According to r2SCAN+rVV10, averaged at 300 K, 1T-HfS2 (P-3m1) has a mean hole mass of 0.79 mₑ. According to r2SCAN+rVV10, averaged at 300 K, AgCdScI6 (P312) has a mean hole mass of 0.87 mₑ. At the r2SCAN+rVV10, averaged at 300 K level, ScAuCs2I6 (P4/mmm) shows a mean hole mass of 0.70 mₑ. At the r2SCAN+rVV10, averaged at 300 K level, Mg2P2Se6 (P-31m) shows a mean hole mass of 0.77 mₑ. According to r2SCAN+rVV10, averaged at 300 K, TlBa2BiS4 (Cm) has a mean hole mass of 0.35 mₑ. As measured, InSe (γ, R3m) has a hole mass of 0.73 m_e (in the basal plane, photoluminescence). According to r2SCAN, averaged at 300 K, β-InSe (P63/mmc) has a mean hole mass of 0.30 mₑ. According to a calculation of effective masses (r2SCAN on HSE06's structure, without spin-orbit coupling), Sc2MgS4 (Imma) has a mean hole mass of 0.96 mₑ, a density-of-states mass of the electrons of 0.71 mₑ, an electron mass in the lightest direction of 0.43 mₑ, an electron mass in the heaviest direction of 1.19 mₑ, an electrons' distance to the next band at their edge of 0.04 eV and a density-of-states mass of the holes of 1.10 mₑ. According to a calculation of effective masses (r2SCAN on HSE06's structure, without spin-orbit coupling), NbKSe2 (P63/mmc) has a mean hole mass of 0.61 mₑ, a density-of-states mass of the electrons of 3.43 mₑ, an electron mass in the lightest direction of 0.54 mₑ, an electron mass in the heaviest direction of 1.19 mₑ, an electrons' distance to the next band at their edge of 0.59 eV and a density-of-states mass of the holes of 0.63 mₑ. According to r2SCAN+rVV10, averaged at 300 K, HgNa2O2 (I4/mmm) has a mean hole mass of 2.99 mₑ. According to r2SCAN+rVV10, averaged at 300 K, RhI2Cl (C2/m) has a mean hole mass of 2.17 mₑ. According to a calculation of effective masses (r2SCAN on HSE06's structure, without spin-orbit coupling), Sr2ZnAs2 (Pmmn) has a mean hole mass of 0.29 mₑ, a density-of-states mass of the electrons of 0.39 mₑ, an electron mass in the lightest direction of 0.11 mₑ, an electron mass in the heaviest direction of 1.01 mₑ, an electrons' distance to the next band at their edge of 0.55 eV and a density-of-states mass of the holes of 0.49 mₑ. According to r2SCAN+D4, averaged at 300 K, GaGeS (R-3m) has a mean hole mass of 0.40 mₑ. At the r2SCAN+D4, averaged at 300 K level, BiBr3 (Cmcm) shows a mean hole mass of 1.49 mₑ. According to r2SCAN+rVV10, averaged at 300 K, HgPbRb2Br6 (Fm-3m) has a mean hole mass of 0.44 mₑ. At the r2SCAN, averaged at 300 K level, Te2S (C2) shows a mean hole mass of 0.40 mₑ. At the a calculation of effective masses (r2SCAN on HSE06's structure, without spin-orbit coupling) level, Zn6SiO8 (Cm) shows a mean hole mass of 2.02 mₑ, a density-of-states mass of the electrons of 0.28 mₑ, an electron mass in the lightest direction of 0.28 mₑ, an electron mass in the heaviest direction of 0.31 mₑ, an electrons' distance to the next band at their edge of 3.89 eV and a density-of-states mass of the holes of 4.25 mₑ. According to r2SCAN, averaged at 300 K, AlAgS2 (P3m1) has a mean hole mass of 0.93 mₑ. According to r2SCAN+rVV10, averaged at 300 K, CdBa2Te3 (Pnma) has a mean hole mass of 0.94 mₑ. According to r2SCAN, averaged at 300 K, PbCN2 (C2/m) has a mean hole mass of 0.88 mₑ. According to r2SCAN+D4, averaged at 300 K, BiIrZr (F-43m) has a mean hole mass of 0.55 mₑ. At the a calculation of effective masses (r2SCAN on HSE06's structure, without spin-orbit coupling) level, Al4CO4 (Cmc21) shows a mean hole mass of 9.24 mₑ, a density-of-states mass of the electrons of 0.40 mₑ, an electron mass in the lightest direction of 0.40 mₑ, an electron mass in the heaviest direction of 0.41 mₑ, an electrons' distance to the next band at their edge of 1.82 eV and a density-of-states mass of the holes of 19.73 mₑ. According to r2SCAN, averaged at 300 K, β-GaLiO2 has a mean hole mass of 1.94 mₑ. According to r2SCAN+rVV10, averaged at 300 K, AuMnCsTe2 (Cmme) has a mean hole mass of 1.47 mₑ. According to r2SCAN+rVV10, averaged at 300 K, Mn2ZnAs2 (C2/m) has a mean hole mass of 0.88 mₑ. According to r2SCAN, averaged at 300 K, CrLiS2 (I41/amd) has a mean hole mass of 0.92 mₑ. According to r2SCAN, averaged at 300 K, MnSrAsF (P4/nmm) has a mean hole mass of 0.66 mₑ. According to a calculation of effective masses (r2SCAN on HSE06's structure, without spin-orbit coupling), Ga2Ag2Se3S (C2) has a mean hole mass of 0.66 mₑ, a density-of-states mass of the electrons of 0.12 mₑ, an electron mass in the lightest direction of 0.12 mₑ, an electron mass in the heaviest direction of 0.14 mₑ, an electrons' distance to the next band at their edge of 1.91 eV and a density-of-states mass of the holes of 0.82 mₑ. At the a calculation of effective masses (r2SCAN on HSE06's structure, without spin-orbit coupling) level, BaCuSbSe3 (P21/m) shows a mean hole mass of 1.50 mₑ, a density-of-states mass of the electrons of 0.74 mₑ, an electron mass in the lightest direction of 0.15 mₑ, an electron mass in the heaviest direction of 6.06 mₑ, an electrons' distance to the next band at their edge of 0.70 eV and a density-of-states mass of the holes of 4.51 mₑ. At the r2SCAN, averaged at 300 K level, LiSr2SbO (P4/mmm) shows a mean hole mass of 0.16 mₑ. According to r2SCAN, averaged at 300 K, SnTl2P2S6 (P-3) has a mean hole mass of 0.76 mₑ. According to PBE, averaged at 300 K, ScCuTe2 (P63mc) has a mean hole mass of 0.39 mₑ. At the r2SCAN, averaged at 300 K level, α-LiSiON shows a mean hole mass of 2.82 mₑ.